Computed values

We ran r2SCAN ΔSCF on r2SCAN+rVV10 geometries on a Cl atom (bonded to Si of the surface) of reacted SiCl4 (split into Cl3Si (on C and Si) and Cl (on Si)) on bare 4H-SiC(11-20) (coverage 0.93 per nm²) (remark: its lab check passed, but had no case like this; other products may be lower) and found that its EB(Cl 2p3/2) (adsorbate-free surface E_vac = 0, calibrated to one experimental line) is 204.22 eV.
When a Cl atom (in Cl2P; bonded to P, and to Ti of the surface; one of 2 alike) of reacted PCl3 (split into Cl2P (on Ti) and Cl (on Ti)) on bare TiN(100) (coverage 0.86 per nm²) is calculated with r2SCAN ΔSCF on r2SCAN+rVV10 geometries (remark: its lab check passed, but had no case like this; other products may be lower), the EB(Cl 2p3/2) (EF = 0, calibrated to one experimental line) is 199.59 eV.
When a Cl atom (in Cl4Si2; bonded to Si; one of 4 alike) of reacted Si2Cl6 (split into Cl4Si2 (on O) and 2 × Cl (on Hf)) on hydroxylated monoclinic (-111) HfO2 with surface densities of 2.3 × 10¹⁴ cm⁻² terminal OH, 2.3 × 10¹⁴ cm⁻² bridging OH and 2.3 × 10¹⁴ cm⁻² H2O (coverage 0.76 per nm²) is calculated with HSE06 ΔSCF on r2SCAN+rVV10 geometries (remark: its lab check passed, but had no case like this; other products may be lower), the EB(Cl 2p3/2) (adsorbate-free surface E_vac = 0, calibrated to one experimental line) is 204.51 eV.
We ran HSE06 ΔSCF on r2SCAN+rVV10 geometries on a Cl atom (bonded to Si of the surface) of reacted ClF3 (split into Cl (on Si) and 3 × F (on Si)) on Cl-terminated Si0.5Ge0.5(100)-(2×1) (one Cl per dimer atom) (coverage 0.82 per nm²) (remark: one random arrangement of the alloy; other products may be lower) and found that its EB(Cl 2p3/2) (adsorbate-free surface E_vac = 0, calibrated to one experimental line) is 205.38 eV.
When a Cl atom (in Cl3Ti; bonded to Ti) of the adsorbed product of the step TiCl4 → TiCl3* + Cl* on bare rutile TiO2(110) (coverage 0.87 per nm²) is calculated with r2SCAN ΔSCF on r2SCAN+rVV10 geometries (remark: its lab check passed, but had no case like this; the product may have lower forms), the EB(Cl 2p3/2) (adsorbate-free surface E_vac = 0, calibrated to one experimental line) is 204.14 eV.
We ran r2SCAN ΔSCF on r2SCAN+rVV10 geometries on a Cl atom (in Cl4Hf; bonded to Hf; Cl-Hf 2.34 Å; one of 2 alike) of reacted HfCl4 (turned into Cl4H2HfS (with H2S from the slab, on S and Zn)) on zinc-blende ZnS(110) with mixed molecular and dissociated H2S, one per top Zn, one third as SH and H (coverage 0.82 per nm²) (remark: its lab check passed, but had no case like this; the surface is metastable, as it has a lower form; other products may be lower) and found that its EB(Cl 2p3/2) (adsorbate-free surface E_vac = 0, calibrated to one experimental line) is 203.60 eV.
We ran PBEsol ΔSCF on r2SCAN+rVV10 geometries on a Cl atom (bonded to B) of intact adsorbed BCl3 on bare cubic TaN(100), distorted (coverage 0.65 per nm²) (remark: its lab check passed, but had no case like this; the thin slab distorts; the surface is metastable, as it has a lower form; the slab is probably too thin, so it may be 0.4 eV off; a bond of the surface opens) and found that its EB(Cl 2p3/2) (EF = 0, calibrated to one experimental line) is 200.22 eV.
When a Cl atom (in Cl3Si; bonded to Si; Cl-Si 2.06 Å; one of 2 alike) of the adsorbed product of the step Si2Cl6 → SiCl3* + SiCl3* (SiCl3 = trichlorosilyl) on pristine InP(110) (coverage 0.68 per nm²) is calculated with PBEsol ΔSCF on r2SCAN+rVV10 geometries (remark: its lab check passed, but had no case like this; the product may have lower forms), the EB(Cl 2p3/2) (adsorbate-free surface E_vac = 0, calibrated to one experimental line) is 204.32 eV.
We ran HSE06 ΔSCF on r2SCAN+rVV10 geometries on a Cl atom (bonded to Al; accepting an H bond from O) of intact adsorbed AlMe2Cl on α-quartz SiO2(10-10) with 7.6 vicinal silanols per nm² (coverage 0.76 per nm²) (remark: its lab check passed, but had no case like this) and found that its EB(Cl 2p3/2) (adsorbate-free surface E_vac = 0, calibrated to one experimental line) is 204.37 eV.
We ran RPBE ΔSCF on r2SCAN+rVV10 geometries on a Cl atom (bonded to 3 Ir of the surface) of reacted SOCl2 (split into ClOS (on Ir and O) and Cl (on Ir)) on Ir(111), with a quarter layer of O in fcc hollows (2×2) (coverage 0.98 per nm²) (remark: other products may be lower) and found that its EB(Cl 2p3/2) (EF = 0, calibrated to one experimental line) is 198.49 eV.
We ran HSE06 ΔSCF on r2SCAN+rVV10 geometries on a Cl atom (in Cl3Si; bonded to Si, and to Zn of the surface; Cl-Si 2.17 Å, Cl-surface Zn 2.42 Å) of the adsorbed product of the step Si2Cl6 → SiCl3* + SiCl3* (SiCl3 = trichlorosilyl) on unfunctionalized (10-10) face of ZnO in the wurtzite structure (coverage 0.75 per nm²) (remark: its lab check passed, but had no case like this; the product may have lower forms) and found that its EB(Cl 2p3/2) (adsorbate-free surface E_vac = 0, calibrated to one experimental line) is 204.83 eV.
We ran HSE06 ΔSCF on r2SCAN+rVV10 geometries on a Cl atom (in Cl3Si; bonded to Si; one of 2 alike) of reacted SiCl4 (split into Cl3Si (on Cu and O) and Cl (on Cu)) on bare Cu2O(111) (coverage 0.81 per nm²) (remark: its lab check passed, but had no case like this; another termination may be more stable; the surface is metastable, as it has a lower form; includes a rearrangement of the slab; other products may be lower; less sure, as electrons probably drifted into a level that the hole pulls down) and found that its EB(Cl 2p3/2) (adsorbate-free surface E_vac = 0, calibrated to one experimental line) is 205.58 eV.